First-principles data

[transition-state theory on rev-vdW-DF2//r2SCAN+rVV10] β-Si3N4(10-10) (NH2: 4.5 nm⁻², NH: 4.5 nm⁻²), etch step (*N)3Si(OH) + H2O(g) + H2O(g) → (*N)2Si(OH)2 + *NH + H2O(g) (H2O breaking the Si-N back bond, with a second H2O as the proton's relay), computational cell spanning 1.32 nm² in the surface plane (remark: r2SCAN+rVV10 missed its lab check on barriers): decadic logarithm of the barrier-crossing rate constant in s⁻¹ from the adsorbed state at 25 °C = -30.2, decadic logarithm of the barrier-crossing rate constant in s⁻¹ from the adsorbed state at 250 °C = -12.4, decadic logarithm of the barrier-crossing rate constant in s⁻¹ from the adsorbed state at 600 °C = -2.9
[transition-state theory on HSE06-D3(BJ)//r2SCAN+rVV10] amorphous Al2O3 with 7.2 OH groups per square nanometer, reaction O-H* + InMe3 → O-InMe2* + CH4 (first ligand exchange), cell cross-section 1.11 nm² parallel to the surface (remark: r2SCAN+rVV10 missed its lab check on barriers; one patch of a glass that a learned potential made): log k (base 10, s⁻¹) referenced to the adsorbed state, T = 100 °C = 5.9, log k (base 10, s⁻¹) referenced to the adsorbed state, T = 200 °C = 7.4, log k (base 10, s⁻¹) referenced to the adsorbed state, T = 300 °C = 8.3, log k (base 10, s⁻¹) referenced to the adsorbed state, T = 400 °C = 9.0
[transition-state theory on r2SCAN+rVV10] amorphous Ta2O5 with 4.7 OH groups per square nanometer, reaction O-H* + O-TaCl4* → (O)2TaCl3* + HCl (later ligand exchange; following O-H* + TaCl5 → O-TaCl4* + HCl; the grafted Ta is bonded to one O of the surface; one surface proton has also moved), cell cross-section 1.27 nm² parallel to the surface (remark: this method missed its lab check on barriers; may be largely strain; one patch of a glass that a learned potential made): log10 of the rate coefficient for crossing the barrier, in s⁻¹, at 100 °C = 4.9, log10 of the rate coefficient for crossing the barrier, in s⁻¹, at 200 °C = 6.4, log10 of the rate coefficient for crossing the barrier, in s⁻¹, at 300 °C = 7.4, log10 of the rate coefficient for crossing the barrier, in s⁻¹, at 400 °C = 8.2
[transition-state theory on r2SCAN+rVV10] α-cristobalite SiO2(101) surface with 4.9 single silanol groups/nm², reaction Zn-O-H* + SiH3(NiPr2) → Zn-O-SiH3* + HNiPr2 (next cycle's ligand exchange; following O-H* + ZnMe2 → O-ZnMe* + CH4 and then O-ZnMe* + H2O → O-Zn(OH)* + CH4; the grafted Zn is bonded to one O and one OH of the surface), calculated in a cell of 1.63 square nanometers (remark: this method missed its lab check on barriers; a barrierless path may exist; a lower path may exist; the reference surface relaxed to a lower form): decadic logarithm of the unimolecular rate constant (s⁻¹) for reaction of the adsorbed complex at 100 °C = 5.1, decadic logarithm of the unimolecular rate constant (s⁻¹) for reaction of the adsorbed complex at 200 °C = 6.7, decadic logarithm of the unimolecular rate constant (s⁻¹) for reaction of the adsorbed complex at 300 °C = 7.7, decadic logarithm of the unimolecular rate constant (s⁻¹) for reaction of the adsorbed complex at 400 °C = 8.4
[transition-state theory on HSE06-D3(BJ)//r2SCAN+rVV10 with a CCSD(T) cluster correction] diamond(110) with H covering the rest of the surface, reaction PH2* → PH* + H* (decomposition of an adsorbed fragment; the group's H moves to a surface C atom that is bonded to its site) at two bonded surface atoms (C-PH2 and bare C), calculated in a cell of 1.07 square nanometers (remark: r2SCAN+rVV10 missed its lab check on barriers): log_10 of the elementary rate constant k in s⁻¹ for passage over the barrier at T = 700 °C = 9.1, log_10 of the elementary rate constant k in s⁻¹ for passage over the barrier at T = 900 °C = 9.8, log_10 of the elementary rate constant k in s⁻¹ for passage over the barrier at T = 1100 °C = 10.3
[transition-state theory on r2SCAN+rVV10] bare Ta(110), reaction ZnEt* → Zn* + Et* (further dissociation; following ZnEt2 → ZnEt* + Et*; the grafted Zn is bonded to three Ta of the surface), 1.23 nm² cell (remark: not checked against measurements): log10 of the rate coefficient for crossing the barrier, in s⁻¹, at 100 °C = 8.4, log10 of the rate coefficient for crossing the barrier, in s⁻¹, at 200 °C = 9.2, log10 of the rate coefficient for crossing the barrier, in s⁻¹, at 300 °C = 9.7, log10 of the rate coefficient for crossing the barrier, in s⁻¹, at 400 °C = 10.0
[transition-state theory on r2SCAN+rVV10] 2×1-reconstructed Ge(001), otherwise Cl-terminated, reaction AsH2C(CH3)3(g) → AsHC(CH3)3* + H* (dissociative adsorption) at the two atoms of one dimer (bare Ge and bare Ge), cell cross-section 2.56 nm² parallel to the surface (remark: this method missed its lab check on barriers): log k (base 10, s⁻¹) referenced to the adsorbed state, T = 300 °C = 5.1, log k (base 10, s⁻¹) referenced to the adsorbed state, T = 400 °C = 6.3, log k (base 10, s⁻¹) referenced to the adsorbed state, T = 500 °C = 7.1
[transition-state theory on RPBE//r2SCAN+rVV10] otherwise clean Si0.5Ge0.5(001)-2×1 with its in-plane lattice constant fixed to that of Si (strain −2.0%), reaction SiHCl* → SiH* + Cl* (decomposition of an adsorbed fragment; the group's Cl moves to a surface Si atom that is two bonds from its site) bridging the two atoms of one dimer (Si and Si), cell cross-section 2.36 nm² parallel to the surface (remark: r2SCAN+rVV10 missed its lab check on barriers; may be too high, as neighbouring dimers tilt alike at a saddle; one random arrangement of the alloy): log10 of the rate coefficient for crossing the barrier, in s⁻¹, at 400 °C = 8.0, log10 of the rate coefficient for crossing the barrier, in s⁻¹, at 600 °C = 9.0, log10 of the rate coefficient for crossing the barrier, in s⁻¹, at 800 °C = 9.7, log10 of the rate coefficient for crossing the barrier, in s⁻¹, at 1000 °C = 10.2
[transition-state theory on rev-vdW-DF2//r2SCAN+rVV10] LaF3(0001) slab, ligand transfer F* + ZrCl4 → Cl* + ZrFCl3, which hands Cl to a top La atom (originally bonded to 9 F), simulation cell with a 1.33 nm² cross-section parallel to the surface (remark: r2SCAN+rVV10 missed its lab check on barriers; a higher saddle may lie on the way; a lower path may exist; the products lie above the transition state): common logarithm of the elementary-step rate constant in s⁻¹ at 150 °C, referenced to the adsorbed state = 6.5, common logarithm of the elementary-step rate constant in s⁻¹ at 250 °C, referenced to the adsorbed state = 7.6, common logarithm of the elementary-step rate constant in s⁻¹ at 350 °C, referenced to the adsorbed state = 8.4
[transition-state theory on HSE06-D3(BJ)//r2SCAN+rVV10] hydroxylated wurtzite ZnO(0001), with 5.6 bridging OH per nm², reaction O-H* + InCl3 → O-InCl2* + HCl (first ligand exchange), 1.08 nm² cell (remark: r2SCAN+rVV10 missed its lab check on barriers; the polar slab has an unscreened field; the products lie above the transition state; the saddle may be that of another motion): decimal log of the rate constant in s⁻¹ for passing the barrier from an intermediate at 100 °C = -16.8, decimal log of the rate constant in s⁻¹ for passing the barrier from an intermediate at 200 °C = -10.0, decimal log of the rate constant in s⁻¹ for passing the barrier from an intermediate at 300 °C = -5.6, decimal log of the rate constant in s⁻¹ for passing the barrier from an intermediate at 400 °C = -2.5
[transition-state theory on rev-vdW-DF2//r2SCAN+rVV10] clean AlN(11-20) surface, reaction Ga(C2H5)3(g) → Ga(C2H5)2* + C2H5* (dissociative adsorption; Ga(C2H5)2 goes to the N atom and C2H5 to the Al atom) at two bonded surface atoms (bare Al and bare N), calculated in a cell of 1.07 square nanometers (remark: r2SCAN+rVV10 missed its lab check on barriers; a lower path may exist): decadic logarithm of the unimolecular rate constant (s⁻¹) for reaction of the adsorbed complex at 1100 °C = 11.3, decadic logarithm of the unimolecular rate constant (s⁻¹) for reaction of the adsorbed complex at 1350 °C = 11.5, decadic logarithm of the unimolecular rate constant (s⁻¹) for reaction of the adsorbed complex at 1600 °C = 11.7
[transition-state theory on rev-vdW-DF2//r2SCAN+rVV10] Br/Si(100)-(2×1) with Br-Si-Si-Br dimers, etch step (*Si)2(*SiBr)SiBr + H2O(g) → (*Si)2SiBr(OH) + *SiHBr (H2O breaking the Si-Si dimer bond), computational cell spanning 1.18 nm² in the surface plane (remark: r2SCAN+rVV10 missed its lab check on barriers): decadic logarithm of the barrier-crossing rate constant in s⁻¹ from the adsorbed state at 25 °C = -15.9, decadic logarithm of the barrier-crossing rate constant in s⁻¹ from the adsorbed state at 250 °C = -4.1
[transition-state theory on RPBE//r2SCAN+rVV10] clean anatase TiO2(101), reaction AlCl3 → AlCl2* + Cl* (dissociative adsorption), calculated in a cell of 1.16 square nanometers (remark: r2SCAN+rVV10 missed its lab check on barriers): decadic logarithm of the unimolecular rate constant (s⁻¹) for reaction of the adsorbed complex at 100 °C = 0.6, decadic logarithm of the unimolecular rate constant (s⁻¹) for reaction of the adsorbed complex at 200 °C = 3.1, decadic logarithm of the unimolecular rate constant (s⁻¹) for reaction of the adsorbed complex at 300 °C = 4.8, decadic logarithm of the unimolecular rate constant (s⁻¹) for reaction of the adsorbed complex at 400 °C = 5.9
[transition-state theory on rev-vdW-DF2//r2SCAN+rVV10] bare Pt(111) facet, reaction C5H5* → C5H4* + H* (ligand's decomposition on a metal; following CpH → C5H5* + H), cell cross-section 1.07 nm² parallel to the surface (remark: its electronic state is in doubt): log10 of the rate coefficient for crossing the barrier, in s⁻¹, at 100 °C = -3.3, log10 of the rate coefficient for crossing the barrier, in s⁻¹, at 200 °C = 0.4, log10 of the rate coefficient for crossing the barrier, in s⁻¹, at 300 °C = 2.8, log10 of the rate coefficient for crossing the barrier, in s⁻¹, at 400 °C = 4.6
[transition-state theory on ωB97M-V//r2SCAN+rVV10] biaxially strained GaN(10-10) (−1.5% in plane, otherwise clean), reaction CH3* + H* → CH4(g) (recombinative desorption) at two bonded surface atoms (Ga-CH3 and N-H), cell cross-section 1.28 nm² parallel to the surface (remark: r2SCAN+rVV10 missed its lab check on barriers): log10 of the rate coefficient for crossing the barrier, in s⁻¹, at 700 °C = 0.2, log10 of the rate coefficient for crossing the barrier, in s⁻¹, at 900 °C = 2.4, log10 of the rate coefficient for crossing the barrier, in s⁻¹, at 1100 °C = 4.0
[transition-state theory on HSE06-D3(BJ)//r2SCAN+rVV10] otherwise clean InN(10-10), reaction NH2* → NH* + H* (decomposition of an adsorbed fragment; the group's H moves to a surface N atom that is three or more bonds from its site, and its N atom bonds to a surface In atom that is two bonds from its site) at two bonded surface atoms (In-NH2 and N-H), 1.61 nm² cell (remark: r2SCAN+rVV10 missed its lab check on barriers; the surface rearranged as it relaxed): log10 of the rate coefficient for crossing the barrier, in s⁻¹, at 400 °C = 2.9, log10 of the rate coefficient for crossing the barrier, in s⁻¹, at 550 °C = 4.7, log10 of the rate coefficient for crossing the barrier, in s⁻¹, at 700 °C = 5.9
[transition-state theory on HSE06-D3(BJ)//r2SCAN+rVV10] hydroxylated rutile SnO2(110), with 4.7 terminal OH and 4.7 bridging OH per nm², reaction O-H* + AlMe3 → O-AlMe2* + CH4 (first ligand exchange), 1.29 nm² cell (remark: r2SCAN+rVV10 missed its lab check on barriers; other bonds change too; sensitive to the slab's thickness): log k (base 10, s⁻¹) referenced to the adsorbed state, T = 100 °C = 11.9
[transition-state theory on HSE06-D3(BJ)//r2SCAN+rVV10] clean (001)-oriented slab of monoclinic WO3, etch step CH3F(g) → CH3 (on 1 O) + F (on 1 W) (CH3F breaking its C-F bond), simulation cell with a 1.08 nm² cross-section parallel to the surface (remark: not checked against measurements): common logarithm of the elementary-step rate constant in s⁻¹ at 600 °C, referenced to the adsorbed state = -0.9
[transition-state theory on rev-vdW-DF2//r2SCAN+rVV10] TiN(100) surface, no adsorbates or surface termination groups, reaction SiCl3* → SiCl2* + Cl* (further dissociation; following Si2Cl6 → SiCl3* + SiCl3*; the grafted Si is bonded to no atom of the surface; SiCl3 = trichlorosilyl), cell cross-section 1.16 nm² parallel to the surface (remark: not checked against measurements; its electronic state is in doubt): log10 of the rate coefficient for crossing the barrier, in s⁻¹, at 100 °C = 4.0, log10 of the rate coefficient for crossing the barrier, in s⁻¹, at 200 °C = 6.0, log10 of the rate coefficient for crossing the barrier, in s⁻¹, at 300 °C = 7.2, log10 of the rate coefficient for crossing the barrier, in s⁻¹, at 400 °C = 8.1
[transition-state theory on r2SCAN+rVV10] fivefold-coordinated site on GaF3(01-12), ligand transfer F* + HCOOH → HCOO* + HF, which hands HCOO to a top Ga atom (originally bonded to 5 F), simulation cell with a 2.01 nm² cross-section parallel to the surface (remark: this method missed its lab check on barriers; a lower path may exist): common logarithm of the elementary-step rate constant in s⁻¹ at 150 °C, referenced to the adsorbed state = -2.2, common logarithm of the elementary-step rate constant in s⁻¹ at 250 °C, referenced to the adsorbed state = 0.6, common logarithm of the elementary-step rate constant in s⁻¹ at 350 °C, referenced to the adsorbed state = 2.4
[transition-state theory on r2SCAN+rVV10] hydroxylated MgO(111), with 13.1 bridging OH per nm², reaction O-H* + SiH3(NiPr2) → O-SiH3* + HNiPr2 (first ligand exchange), calculated in a cell of 0.91 square nanometers (remark: this method missed its lab check on barriers; a higher saddle may lie on the way; a lower path may exist): decadic logarithm of the unimolecular rate constant (s⁻¹) for reaction of the adsorbed complex at 100 °C = 1.3, decadic logarithm of the unimolecular rate constant (s⁻¹) for reaction of the adsorbed complex at 200 °C = 3.4, decadic logarithm of the unimolecular rate constant (s⁻¹) for reaction of the adsorbed complex at 300 °C = 4.8, decadic logarithm of the unimolecular rate constant (s⁻¹) for reaction of the adsorbed complex at 400 °C = 5.7
[transition-state theory on RPBE//r2SCAN+rVV10] Ru(0001) with 4.0 I/nm² on the terrace, etch step *RuI + *I → RuI2(g) (the Ru is an adatom, and takes I from the terrace), simulation cell with a 1.01 nm² cross-section parallel to the surface (remark: not checked against measurements; its electronic state is in doubt; the products lie above the transition state): log10 of the rate coefficient for barrier crossing in s⁻¹ at 25 °C = 8.6, log10 of the rate coefficient for barrier crossing in s⁻¹ at 250 °C = 10.3, log10 of the rate coefficient for barrier crossing in s⁻¹ at 600 °C = 11.1
[transition-state theory on ωB97M-V//r2SCAN+rVV10] fivefold-coordinated site on ScF3(100), ligand transfer F* + HCOOH → HCOO* + HF, which hands HCOO to a top Sc atom (originally bonded to 5 F), simulation cell with a 1.62 nm² cross-section parallel to the surface (remark: r2SCAN+rVV10 missed its lab check on barriers; a lower path may exist): common logarithm of the elementary-step rate constant in s⁻¹ at 150 °C, referenced to the adsorbed state = -7.7, common logarithm of the elementary-step rate constant in s⁻¹ at 250 °C, referenced to the adsorbed state = -3.9, common logarithm of the elementary-step rate constant in s⁻¹ at 350 °C, referenced to the adsorbed state = -1.3
[transition-state theory on rev-vdW-DF2//r2SCAN+rVV10] bare Co(0001) facet, reaction Me* + H* → CH4 (ligand's removal by adsorbed hydrogen; following CH4 → Me* + H*), cell cross-section 0.84 nm² parallel to the surface (remark: not checked against measurements; a higher saddle may lie on the way): log10 of the rate coefficient for crossing the barrier, in s⁻¹, at 100 °C = -0.7, log10 of the rate coefficient for crossing the barrier, in s⁻¹, at 200 °C = 2.4, log10 of the rate coefficient for crossing the barrier, in s⁻¹, at 300 °C = 4.5, log10 of the rate coefficient for crossing the barrier, in s⁻¹, at 400 °C = 5.9